DFT results

crystal	space group	method	remark	formation energy [eV per atom]
MgZr₃Sc₃Sn intermetallic	#6	PBEsol	-	-0.20
MnFe2Ni3	Amm2	HSE06	doubtful: it includes the strain energy of another functional's geometry	-0.03
CrTi₂MoN₄ (chromium titanium molybdenum nitride)	#156	LDA	doubtful: it includes the strain energy of another functional's geometry	-1.41
NaPbIrH₆ (sodium lead iridium hydride)	#216	MACE-MPA-0 (machine-learned potential)	-	-0.22
ZrTi₂Fe₃ intermetallic	#123	SevenNet-l3i5 (machine-learned potential)	-	-0.37
Ca8BiSbTe4Br2	C222	BLYP+D3(BJ)	doubtful: it includes the strain energy of another functional's geometry	-1.81
MnAg₈Cu₂ intermetallic	#12	LDA	doubtful: it includes the strain energy of another functional's geometry	0.16
AgAuSn₈ intermetallic	#13	PET-OMAD-S (machine-learned potential)	-	-0.06
Ba₂Ir₃RhGa₁₀ intermetallic	#8	MACE-MPA-0 (machine-learned potential)	-	-0.52
NaRhS2	P-3m1	rSCAN	doubtful: it includes the strain energy of another functional's geometry	-0.94
Zn₄Cd₃InGa₄ intermetallic	#107	PET-MAD-S 1.6 (machine-learned potential)	-	0.07
SiC₃O₈	#5	SevenNet-0 (machine-learned potential)	-	-1.35